First-principles data

Ga2Al3Sb5 in I-4m2, #119, at 6 gigapascals by PBE → electron effective mass m* 0.28 mₑ
KLaTi2O6 in Pmm2, +1.8% shear strain between [001] and [010] by PBEsol (remark: doubtful) → electron effective mass m* 0.60 mₑ
Sc2ZrGeO7 in Cmc21, #36 by PBE → electron effective mass m* 2.41 mₑ
GeSi2C3 in P63mc by PBE → electron effective mass m* 0.44 mₑ
ZnCdGaAl3O8 in R3m, #160, (0001) plane strained biaxially by +1.5%, remaining dimensions unchanged by LDA → electron effective mass m* 0.29 mₑ
Ba2ZrTiO6 in P4/mmm, #123, -1.5% (110) biaxial strain by PBE (remark: doubtful: the result may have an error that comes from the set-up or the analysis) → electron effective mass m* 0.65 mₑ
LaNaOS in P4/nmm by LDA+U → electron effective mass m* 0.36 mₑ
K2TaSbO6 in Fm-3m by LDA → electron effective mass m* 0.37 mₑ
Mg2SnGeN4 in Pc, +2% biaxial strain in the (001) plane, other dimensions held by mBJ → electron effective mass m* 0.29 mₑ
YIn5N6 in P2/m, #10, lattice fixed to that of YSc5N6 by PBEsol → electron effective mass m* 0.13 mₑ
GeSi5 in Imm2 by PBE (remark: doubtful) → electron effective mass m* 0.27 mₑ
AlGa2N3 in Cc by PBE → electron effective mass m* 0.22 mₑ